With DFT-PBEsol, we obtain for VPd intermetallic (space group P4/mmm) a formation enthalpy of -0.22 eV/atom.